Computed values

Crystal & Space group & System & Functional & Cu-B bond length (4 nearest B atoms) [angstrom] & Harmonic copper–boron stretch constant for the 4 closest boron atoms [eV/Å²] & Cu-As bond length (6 nearest As atoms) [angstrom] & Harmonic copper–arsenic stretch constant for the 6 closest arsenic atoms [eV/Å²] \\
\hline
cubic BAs & F-43m & Cu interstitial defect, q = +1 & DFT (PBEsol) & 2.13 & 4.1 & 2.48 & 3.7 \\